Simulation summary

r2SCAN+rVV10 predicts that a short-circuited W(110)/wurtzite Al0.67Sc0.33N(0001)/W(110) capacitor (8 cation planes thick, ordered alloy with zigzag chains of the rarer cation, bcc W strained to fit the film, abrupt single-domain model, with 1/3 N removed for each outermost cation at its top interface, polarized away from the top interface, at the interface that the polarization points away from) (remark: not checked against measurements) has a N_contacts/A for N(film)–W(electrode) of 13.3 per nm², a shortest distance from a film nitrogen atom to an electrode tungsten atom of 2.07 Å, an average contact length d_avg from nitrogen in the film to tungsten in the electrode of 2.31 Å, a N_contacts/A for Sc(film)–W(electrode) of 16.9 per nm², a shortest distance from a film scandium atom to an electrode tungsten atom of 2.63 Å and an average contact length d_avg from scandium in the film to tungsten in the electrode of 3.27 Å.